DFT results

w-GaN:Y with Y at 8.33% of cation sites ((0001) layer biaxially strained by -1%, one quasi-random Ga44Y4N48 structure, one polar domain) was studied in r²SCAN+rVV10 (remark: not checked against measurements), where its elastic stiffness constant C11 equals 335 GPa, its elastic stiffness constant C12 equals 149 GPa, its elastic stiffness constant C13 equals 115 GPa, its elastic stiffness constant C33 equals 350 GPa and its elastic stiffness constant C44 equals 83 GPa.

Within rev-vdW-DF2, SiHI3 on the Si-terminated (111) surface of C54-phase TiSi2 (remark: this method missed its lab check on binding energies; some starts fell apart, so it may be short-lived) is found to have a ΔG_ads (harmonic approximation, 200 °C, 10 Pa) of 0.67 eV, a ΔG_ads (harmonic approximation, 300 °C, 10 Pa) of 0.94 eV and a ΔG_ads (harmonic approximation, 400 °C, 10 Pa) of 1.20 eV.

Within rev-vdW-DF2//r²SCAN+rVV10, the reaction Zn* + 2 Cl* + PMe3(g) → Zn vacancy + ZnCl2(PMe3)(g) at a top Zn atom (originally bonded to 4 Cl) on δ-ZnCl2(100) (1.82 nm² cell) (remark: not checked against measurements) is found to have an overall reaction energy per atom removed of 1.25 eV.

The reaction [C11H19O2]* + Ru(tmm)(CO)3 → [C11H19O2]Ru(tmm)(CO)2* + CO (Ru(tmm)(CO)3 = tricarbonyl(trimethylenemethane)ruthenium) at a full inhibitor layer of 2,2,6,6-tetramethyl-3,5-heptanedione (enol) (bound by Hthd + OH* → C11H19O2* + H2O; 1.4 per nm²) on amorphous SiO2 surface bearing 4.1 OH groups per nm² (1.45 nm² supercell, gas pressure 10 Pa) was studied in transition-state theory on ωB97M-V//r²SCAN+rVV10 (remark: not checked against measurements; an unconfirmed saddle; one patch of a glass that a learned potential made; the reference layer relaxed to a lower form; the slab has a lower form; with estimated vibrations), where its log10 of the site-normalised net rate (s⁻¹) at 150 °C, parallel reactions not considered equals -23.5, its log10 of the site-normalised net rate (s⁻¹) at 250 °C, parallel reactions not considered equals -19.3 and its log10 of the site-normalised net rate (s⁻¹) at 350 °C, parallel reactions not considered equals -16.5.

Within r²SCAN+rVV10//rev-vdW-DF2, the surface dissociation step CH2CCHCCH* + * → CH2CCHCC* + H* on Al/Ni-terminated NiAl(110) (remark: the same calculation in rev-vdW-DF2 missed its lab check) is found to have an activation barrier relative to the adsorbed reactant of 0.95 eV and a TS energy vs. gas-phase reactant of -2.51 eV.

the dissociative (e,2e) reaction of gas-phase SiOCl(OH) leading to neutral SiO(OH) and the Cl⁺ ion was studied in B2GP-PLYP-D3(BJ)//ωB97X-D3(BJ) (remark: not checked against measurements), where its thermodynamic energy threshold E_thr at 0 K equals 17.31 eV.

Within r²SCAN + Boltzmann transport with electron-phonon scattering, delafossite PdCoO2 (remark: this method missed its lab check on Hall coefficients for a constant mean free path; so anisotropic that a polycrystal's value can lie far from the mean; numerically unsure, as it hardly conducts in one direction; may not be converged; the functionals disagree on the Hall coefficient's sign) is found to have an ordinary Hall coefficient R0 at 295 K in a weak field parallel to a (negative for electron-like carriers) of -3.66 ×10⁻¹⁰ m³/C, a weak-field ordinary Hall constant at 295 K for a c-axis field (positive if hole-like) of -0.770 ×10⁻¹⁰ m³/C and an ordinary RH at 295 K (low-field limit, directional average, negative if electron-like) of -2.70 ×10⁻¹⁰ m³/C.

Within r2SCAN, a Ga atom (neighbours O at 1.84, 1.87 and 1.88 Å; nearest metal Zn at 2.80 Å; 2.07 Å from the defect) with the most spin in its sphere at an O vacancy (charge +1; the missing O was bonded to 2 Ga and 1 Zn; nearest metals Zn at 1.9 Å, Ga at 2.1 Å, Ga at 2.3 Å, Ga at 3.5 Å and Zn at 3.8 Å) in a-GaZnO (Ga:Zn = 2:1) (remark: a learned potential made the glass; this form is never the stable one in HSE06) is found to have a s-like net spin within the atom's PAW radius of 0.078 electrons, a p-projected spin density integrated over the atomic PAW sphere of 0.102 electrons and a spin-up minus spin-down d occupation in the atom's PAW sphere of 0.009 electrons.

Slip by 1/6[11-2] on (111) in Cu3Au (Pm-3m) (between atomic planes 2.09 Å apart, under 3% compressive strain along the plane's normal, counting the work against that constant stress) was studied in r2SCAN, where its magnitude of the slip displacement vector equals 1.524 Å.

Within HSE06, a carbon atom occupying an oxygen lattice site (C_O) in monoclinic ZrO2 (charge +2, spin 1, on the O site with 3 Zr at a mean 2.09 Å, about C1 symmetry, nucleus: Zr with 6 O at 2.03 to 2.19 Å and 1 C at 2.40 Å, 2.4 Å from the atom with the most spin) (remark: this charge is never the stable one; the ground state is unsure; the isotropic part is numerically unsure by about 3 MHz; the isotropic part lacks core polarization) is found to have an isotropic component of the ⁹¹Zr hyperfine tensor of 7.74 MHz.

Within RPBE, OH adsorbed on bare Ta(110) (coverage 0.81 per nm², intact) (remark: the same calculation in r2SCAN+rVV10 missed its lab check; at best metastable, as a reacted form is lower in r2SCAN+rVV10) is found to have an electronic adsorption energy ΔE_ads, exothermic negative of -4.53 eV.

a PbTiO3(001) thin-film capacitor (polar tetragonal P4mm phase) with TiN(001) electrodes at zero bias (short circuit) (16 cation planes thick, ending in TiO2 below and PbO above, rock-salt TiN strained to fit the film, abrupt single-domain model, at the top electrode) was studied in LDA on r²SCAN+rVV10 geometries (remark: the same calculation in r2SCAN+rVV10 missed its lab check; the electrode is strained by up to 8.1%; sensitive to the k-mesh; carriers spilled into the film in r2SCAN+rVV10, so barriers and fields reflect a pinned band edge, not the interface; includes any change in the interface's bonding), where its n-type Schottky barrier for P away from the electrode relative to P toward it equals 0.13 eV.

monoclinic (P21/c) HfO2 with N on 3.12% of the anion sites and compensating vacancies on 1.56% of the O sites (clamped to the polar phase's (111) plane at +2% biaxial strain, in its own lowest orientation, Hf32O61N2 cell) was studied in r²SCAN+rVV10, where its ρ equals 10.472 g/cc and its effective infrared-active mode frequency equals 342 cm⁻¹.

Within HSE06+rVV10 on r²SCAN+rVV10 geometries, Nb single atom + V_Se(top) in free-standing 1T-PtSe2 monolayer (landing site when arriving from above, periodic 47-atom sheet) is found to have a HOMO energy relative to the vacuum level on the atom's side of -5.88 eV and a LUMO energy relative to the vacuum level on the atom's side of -4.07 eV.

Within r²SCAN+rVV10, hexafluorobutadiene adsorbed on Ru(0001), with a quarter layer of O in hcp hollows (2×2) (molecularly adsorbed at 0.99 per nm²) (remark: not checked against measurements; at best metastable, as a reacted form is lower in r2SCAN+rVV10; a bond of the surface opens) is found to have an electronic adsorption energy ΔE_ads, exothermic negative of -2.32 eV.

HfO2:Cd (Pca2₁, 3.12% cation-site substitution, 1.56% of O sites vacant for charge balance) (mechanically free, single Hf31CdO63 SQS, monodomain, long axis as 1, polarization as 3, sign of P taken from the fluorite reference) was studied in HSE06 (remark: not checked against measurements), where its elastic stiffness constant C11 equals 367 GPa, its elastic stiffness constant C22 equals 403 GPa, its elastic stiffness constant C33 equals 404 GPa, its elastic stiffness constant C23 equals 131 GPa, its elastic stiffness constant C13 equals 109 GPa and its elastic stiffness constant C12 equals 141 GPa.